Computed values

Task: estimate the r²SCANh result for C10H9BrClNO2 (P21) (at 4 GPa).
Answer: calculated minimum direct energy gap 4.635 eV

Task: estimate the BEEF-vdW result for InZr4SnN4 (Cm) (remark: doubtful: it includes the strain energy of another functional's geometry).
Answer: ΔEf -0.9 eV per atom

Q: What does SevenNet-l3i5 (machine-learned potential) give for TiCu7 (P-6m2)?
A: The cell volume per atom is 12 Å3/atom.

Task: estimate the HSE06 hybrid DFT result for In2Se3S2 (Cm).
Answer: calculated Eg 2.4 eV

Task: estimate the r2SCAN meta-GGA result for HfNb2Si3Ge3 (C2).
Answer: density of states within about 0.2 eV of the Fermi energy 0.223 states/eV per atom

Q: What does DFT (PBEsol) give for Ba2NiPtRu2Ge4 (P-4m2) ((001) in-plane biaxial strain of +1.5%) (remark: doubtful)?
A: The ΔE vs. the undeformed cell is 3.286 meV per atom.

Task: estimate the DFT (PBEsol) result for NiHgC6N6 (Fm-3m).
Answer: stiffness matrix element C44 3.92 GPa, Voigt-Reuss-Hill Poisson ratio ν_VRH 0.445, longitudinal sound velocity vl (polycrystalline) 5.040 km/s, transverse sound velocity vt of the polycrystalline aggregate 1.583 km/s and Debye temperature from elastic constants 191.1 K

Task: estimate the r²SCAN+D3(BJ) result for C18H14O2Se2 (P-1) ((010) in-plane biaxial strain of -0.75%).
Answer: cell volume per atom 11 Å3/atom

Q: What does r2SCAN meta-GGA give for Sc3PtMn2 (P4/mmm)?
A: The density of states within about 0.2 eV of the Fermi energy is 0.944 states/eV per atom, the spin polarization around the Fermi energy is -32.94 %, the polycrystalline shear modulus in the Voigt-Reuss-Hill approximation is 39.08 GPa, the polycrystalline Young's modulus (Hill) is 100.8 GPa, the stiffness matrix element C11 is 124.3 GPa and the stiffness matrix element C12 is 66.48 GPa.

Task: estimate the SCAN+rVV10 result for KNiCl3 (Pm-3m) (on the lattice of KHgCl3).
Answer: magnetic moment per atom 0.4 μB per atom

Task: estimate the optB88-vdW result for TaRu3 (Pm-3m).
Answer: bulk modulus B 286 GPa

Task: estimate the BEEF-vdW result for NbAu3Zn2 (P4/mmm).
Answer: cell volume per atom 17 Å3/atom